First-principles data

compound & symmetry & case & functional & result \\
\hline
Ta$_3$Sm$_2$NdO$_{12}$ & C2/c, no. 15 & - & r2SCAN meta-GGA & mean atomic volume 13.0 A^3/atom \\
Zn$_{12}$As$_7$Te$_2$ & C2/m, no. 12 & (001) slab & r2SCAN meta-GGA & work function φ 4.82 eV \\
TlSbTeO$_6$ & P$\bar{3}$1c, no. 163 & face: (0 0 1) & r2SCAN meta-GGA & weighted surface energy of the Wulff shape 0.38 J m⁻²; percentage of total facet area from the dominant form in the equilibrium morphology 62 %; flatness of the equilibrium crystal shape 4.24; Wulff shape elongation 1; ECS sphericity 0.68; formation energy at a particle size of 5 nm -1.163 eV/atom \\
ZrIr2Zn & Cmcm & - & r2SCAN meta-GGA & E$_f$ -0.70 eV/atom \\
Pb$_3$Hg & Pm$\bar{3}$m, no. 221 & (211) slab & r2SCAN meta-GGA & work function φ 3.96 eV \\
MoLi$_3$O$_4$ & I$\bar{4}$2m, no. 121 & - & r2SCAN+U & computed smallest direct gap 1.42 eV \\
Zn$_2$CdMgTe$_4$ & I$\bar{4}$2m, no. 121 & - & HSEsol & mean atomic volume 30.6 A^3/atom \\
Ta$_5$Pd$_2$N$_4$ & P6$_3$/mmc, no. 194 & - & r2SCAN meta-GGA & magnetic moment per atom 0.00 μB per atom \\